Simulation summary

formula  space group  case  functional  surface energy [J/m2]
Sr11P6O2  Ibam  (011) surface  DFT (r2SCAN)  0.70